Calculated properties

Task: estimate the r2SCAN with a full core hole result for an O atom (of a hydroxyl; neighbours Ga at 1.88 Å (which has 4 O), Zn at 2.09 Å (4 O), Zn at 2.39 Å (4 O); H at 0.974 Å; 0.97 Å from the defect) at interstitial H (charge +1; as a hydroxyl; nearest metals Zn at 2.6 Å, Ga at 2.6 Å, Zn at 2.7 Å, In at 2.8 Å and In at 3.2 Å) in amorphous InGaZnO$_4$ cooled from the melt at 3 K/ps (remark: such values missed their lab check; a learned potential made the glass; includes a lasting rearrangement of the glass).
Answer: oxygen K-edge absorption threshold shift ΔE relative to the same atom in the absence of the defect 1.78 eV and O K-edge absorption centroid shift relative to the same atom without the defect 0.79 eV

Task: estimate the r2SCAN with half a core hole result for the O atom (of those within 4 Å) whose 1s level changes most at an O vacancy (charge 0) in amorphous InGaZnO_x (In/Ga/Zn molar ratio 2/3/1) (remark: such values missed their lab check; a learned potential made the glass; some sites may ionize in a larger cell; some sites include a lasting rearrangement of the glass).
Answer: mean shift of the O K-edge absorption onset relative to the same atom in the defect-free structure (32 sites) -0.36 eV, edge-onset shift ΔE in the O K-edge absorption spectrum versus the same atom in the defect-free host, lowest of 32 sites -1.27 eV, shift of the O K-edge absorption threshold with respect to the same atom in the absence of the defect, maximum across 32 sites 0.47 eV, 1σ spread in the O K-edge onset shift across 32 sites 0.43 eV, shift in the O K-edge absorption threshold from that of the same atom with no defect, average of the 6 sites with bonds to 2 indium and 1 gallium atoms -0.54 eV and shift of the O K-edge absorption onset relative to the same atom without the defect, mean over the 3 sites bonded to 2 In, 1 Ga and 1 Zn 0.17 eV

Q: What does r2SCAN with half a core hole give for an O atom (neighbours Ga at 1.93 Å (which has 5 O), Ga at 1.99 Å (5 O), Ga at 2.03 Å (4 O), In at 2.28 Å (5 O); 2.35 Å from the defect) at an O vacancy (charge 0; the missing O was bonded to 1 In and 2 Ga; nearest metals Ga at 1.6 Å, Ga at 1.8 Å, In at 2.5 Å, Ga at 3.0 Å and Zn at 3.2 Å) in amorphous In-Ga-Zn oxide (In:Ga:Zn = 1:3:2) (remark: such values missed their lab check; a learned potential made the glass)?
A: The oxygen K-edge absorption threshold shift ΔE relative to the same atom in the absence of the defect is -0.80 eV and the O K-edge absorption centroid shift relative to the same atom without the defect is -0.63 eV.

Task: estimate the r2SCAN with a full core hole result for an O atom (neighbours Ga at 1.93 Å (which has 5 O), Ga at 1.96 Å (4 O), In at 2.10 Å (6 O), In at 2.28 Å (6 O); 3.58 Å from the defect) at an O vacancy (charge +2; the missing O was bonded to 3 Ga; nearest metals Ga at 1.6 Å, Ga at 2.4 Å, Ga at 3.1 Å, In at 3.3 Å and Ga at 3.6 Å) in amorphous oxide of In and Ga in the atomic ratio 1:5 (remark: such values missed their lab check; a learned potential made the glass; includes a lasting rearrangement of the glass).
Answer: oxygen K-edge absorption threshold shift ΔE relative to the same atom in the absence of the defect 0.04 eV and O K-edge absorption centroid shift relative to the same atom without the defect -0.15 eV

Q: What does r2SCAN with a full core hole give for an O atom (neighbours Ga at 1.83 Å (which has 4 O), Zn at 1.94 Å (4 O), Zn at 2.01 Å (5 O); 1.5 Å from the defect) at an O vacancy (charge +2; the missing O was bonded to 4 Zn; nearest metals Zn at 1.8 Å, Zn at 2.1 Å, Zn at 2.4 Å, Zn at 2.5 Å and Ga at 3.0 Å) in amorphous Ga-Zn oxide (Ga:Zn = 1:1) (remark: such values missed their lab check; a learned potential made the glass)?
A: The oxygen K-edge absorption threshold shift ΔE relative to the same atom in the absence of the defect is 0.19 eV and the O K-edge absorption centroid shift relative to the same atom without the defect is 0.25 eV.

Task: estimate the r2SCAN with half a core hole result for the O atom (of those within 4 Å) whose 1s level changes most at an O vacancy (charge 0) in amorphous InGaZnO_x (In/Ga/Zn molar ratio 1/1/2) (remark: such values missed their lab check; a learned potential made the glass; some sites may ionize in a larger cell; some sites aren't minima in HSE06; some sites include a lasting rearrangement of the glass).
Answer: shift of the O K-edge absorption onset relative to the same atom without the defect, mean over the 3 sites bonded to 1 In, 1 Ga and 1 Zn -0.08 eV, shift of the O K-edge absorption onset relative to the same atom without the defect, mean over the 7 sites bonded to 1 In, 1 Ga and 2 Zn -0.16 eV, shift in the O K-edge absorption threshold from that of the same atom with no defect, average of the 3 sites with bonds to 1 indium and 3 zinc atoms -0.20 eV, O K-edge XAS center-of-mass shift vs. the same atom with no defect (avg. of 32 sites) -0.07 eV, O K-edge absorption centroid shift relative to the same atom without the defect, minimum over 32 sites -0.48 eV and O K-edge XAS center-of-mass shift relative to the same atom with no defect (top of the range over 32 sites) 0.66 eV

Task: estimate the r2SCAN with half a core hole result for an O atom (neighbours Ga at 1.90 Å (which has 4 O), Ga at 1.99 Å (5 O), In at 2.14 Å (6 O), In at 2.60 Å (5 O); 2.51 Å from the defect) at an O vacancy (charge 0; the missing O was bonded to 1 In and 2 Ga; nearest metals Ga at 1.3 Å, In at 1.9 Å, Ga at 2.0 Å, Zn at 3.3 Å and Ga at 3.4 Å) in amorphous In-Ga-Zn oxide (In:Ga:Zn = 1:4:1) (remark: such values missed their lab check; a learned potential made the glass).
Answer: oxygen K-edge absorption threshold shift ΔE relative to the same atom in the absence of the defect -0.69 eV and O K-edge absorption centroid shift relative to the same atom without the defect -0.22 eV